Simulation summary

Au5Mn2 [C2/m, no. 12] was studied in GGA-PBEsol, where its total magnetic moment per atom equals 1.19 μ_B/atom.

Within GGA-PBE, In4NPAs2 [Cm] is found to have a length of lattice vector a of 13.67 Å, a cell parameter along the b axis of 4.127 Å, a lattice constant c of 7.175 Å, a ρ_calc of 5.458 g/cm3, a mean nearest-neighbour (NN) spacing of 2.410 Å and an angle β between the conventional lattice vectors a and c of 100.5 deg.

Co2GeSi [C2/m, no. 12] was studied in GGA-PBE, where its atomic volume equals 12.8 A^3/atom.

Within r²SCAN, a neutral Ag_Zn center in AgCuPtZn [Pmm2, no. 25] (32-atom host supercell, chemical potentials taken from the elemental phases) is found to have a ΔE_f of 0.47 eV.

Within LAK, a neutral Ce vacancy in ceria (CeO2) [Fm-3m] (24-atom cell) is found to have a calculated maximum gap around the Fermi energy of 1.499 eV and a calculated E_gap (HOMO-LUMO) of 0.000 eV. Experimentally, undoped CeO2 (Fm-3m) has a band gap of 3.2 eV (approximate value).

Within HSE06@PBE, a two-dimensional (2D) nanosheet of 4H-CdI2 (layer count 3) is found to have a VBM depth below vacuum of 6.80 eV.

Within PET-OMat-S (machine-learned potential), CN3Ti8 [Cmmm, no. 65] is found to have a Voigt–Reuss–Hill shear modulus of 120.7 GPa, an E_Hill of 300.0 GPa, a VRH Poisson's ratio of 0.243, a longitudinal sound speed in the polycrystalline material of 8.609 km s⁻¹, a transverse wave speed c_T in a polycrystalline solid of 5.017 km s⁻¹ and a Debye temperature from elastic wave velocities of 711.8 K.

the (010) CHfN2Ti2 surface [Immm, no. 71] (6.7-Å-thick slab) was studied in GGA-PBE, where its average DOS within approximately ±0.2 eV of the Fermi level equals 0.300 states/eV per atom.

Within SevenNet-0 (machine-learned potential), SrCaMg2O8 [P-1] is found to have a formation energy per atom of -1.75 eV/atom.

Within GGA-PBE, the (100) NRuV surface [I-4m2, no. 119] (6.1-Å-thick slab) is found to have a calculated electronic band gap of 0.00 eV.

Within r2SCAN+D3(BJ), a neutral P_B center (next to 5 B and 1 P) in B6P [R-3m, no. 166] (28-atom simulation cell) is found to have a calculated maximum gap around the Fermi energy of 1.676 eV and a calculated E_gap (HOMO-LUMO) of 0.000 eV. In experiments on undoped B6P (rhombohedral, R-3m), the band gap is 3.4 eV (298 K, indirect).

Within GGA-PBE, a Fe_Mn center (next to 8 Mn) in cubic GaMn3 [Fm-3m, no. 225] (substituted fraction x = 1/24) (remark: not the ground state) is found to have an average DOS within approximately ±0.4 eV of the Fermi level of 1.220 states/eV per atom, a near-E_F spin polarization of 2.95 %, a net spin magnetisation per cell of 30.43 Bohr magnetons and a maximum local spin moment of 1.432 Bohr magnetons.

A sheet of Hf2TaNbSe8 was studied in GGA-PBE, where its mean nearest-neighbour (NN) spacing equals 2.631 Å, its height difference Δz between the highest and lowest atoms equals 3.263 Å, its length of lattice vector a equals 7.240 Å, its cell parameter along the b axis equals 12.60 Å, its average bond length from Ta to its 6 closest atoms equals 2.621 Å and its average bond length from Nb to its 6 closest atoms equals 2.635 Å.

Within PET-OMAD-S (machine-learned potential), the (010) surface of NaLaGa8 [C2/m] (8.9 Å film) is found to have a surface energy of 0.65 J m-2.

the (11-20) Hg2S2SeZn surface [P3m1, no. 156] (8.3-Å-thick slab) was studied in Stillinger-Weber (force field), where its surface energy equals 0.71 J m-2.

A neutral F interstitial in Mg4CdO5 [R-3m] (40-atom cell) was studied in GGA-PBE, where its largest displacement of a host atom equals 1.841 Å.

Within GGA-PBE, the (001) surface of CaAg [Cmcm] (9.4 Å film) is found to have an average DOS within approximately ±0.2 eV of the Fermi level of 0.584 states/eV per atom.

Lu5Sc3Te [P-62m] was studied in WC (remark: doubtful: it includes the strain energy of another functional's geometry), where its ΔE_mix vs. P-62m Lu8Te and P-62m Sc8Te equals 23.64 meV atom⁻¹.

the (001) monoclinic Cr3S4 surface (16.2-Å-thick slab) was studied in GGA-PBE, where its mean nearest-neighbour (NN) spacing equals 2.319 Å, its slab thickness between the outermost nuclei equals 15.19 Å and its shortest interatomic contact equals 2.170 Å.

Within rev-vdW-DF2, the (11-20) As3In5P2 surface [R3m, no. 160] (6.5-Å-thick slab) is found to have a VBM depth below vacuum of 5.18 eV.

Within PET-MAD-S 1.6 (machine-learned potential), Ge18PbSi [Pm, no. 6] is found to have a transverse wave speed c_T in a polycrystalline solid of 2.509 km s⁻¹ and a Debye temperature from elastic wave velocities of 289.0 K.

Within r²SCAN, the (110) surface of OsRuB4 [Pmm2] (7.3 Å film) is found to have a surface energy of 2.20 J m-2.

Within HSE, Ge is found to have a calculated electronic band gap of 0.28 eV.

Sn substituting for P (site 2 of 3) in InGa5P3As3 [Pm] (1 in 6) was studied in GGA-PBE (remark: doubtful: it includes the strain energy of another functional's geometry), where its substitutional energy equals 1.63 eV.